r2SCAN predicts that tetragonal Mo1 N1 Ti1 (I41md, No. 109) (-1% uniaxial deformation along [110]) has a strain averaged over the two transverse directions of 0.374 %. r2SCAN predicts that trigonal Cd1 O2 Zn1 (P3m1, No. 156) (-1% uniaxial deformation along [1-100]) has a strain averaged over the two transverse directions of 0.369 %. PBEsol gives tetragonal Co2 Ga1 Hf2 Pt2 Zn1 (P-4m2, No. 115) (+1.5% uniaxial deformation along [110]) a strain averaged over the two transverse directions of -0.901 %. r2SCAN gives tetragonal Mg3 Rh4 Ti1 (P4/mmm, No. 123) (+1.2% uniaxial deformation along [001]) a strain averaged over the two transverse directions of -0.364 %. PBEsol gives hexagonal Lu1 Ni5 (P6/mmm, No. 191) (+2% uniaxial deformation along [0001]) a strain averaged over the two transverse directions of -0.490 %. HSE06 predicts that trigonal As4 Ba3 Cu2 Mg2 (P-3m1, No. 164) (+2% uniaxial deformation along [11-20]) has a strain averaged over the two transverse directions of -0.387 %. r2SCAN predicts that tetragonal As1 La2 N1 (P4/mmm, No. 123) (+1.2% uniaxial deformation along [110]) has a strain averaged over the two transverse directions of -0.209 %. r2SCAN gives hexagonal Al3 Ir2 Ru1 Sc3 (P-62m, No. 189) (-1.2% uniaxial deformation along [0001]) a strain averaged over the two transverse directions of 0.371 %. r2SCAN predicts that tetragonal Al1 La1 Zn3 (I4mm, No. 107) (-1.6% uniaxial deformation along [110]) has a strain averaged over the two transverse directions of 0.452 %. r2SCAN gives Ni3In4Sn (P4mm) (+1.5% uniaxial strain along [110]) a strain averaged over the two transverse directions of -0.570 %. r2SCAN+D3(BJ) gives trigonal S5 Se2 Sn4 Te1 (P3m1, No. 156) (-0.75% uniaxial deformation along [11-20]) a strain averaged over the two transverse directions of 0.214 %. PBEsol predicts that rhombohedral Ca1 O6 Ru1 Sb2 (R3, No. 146) (-1.5% uniaxial deformation along [0001]) has a strain averaged over the two transverse directions of 0.136 %.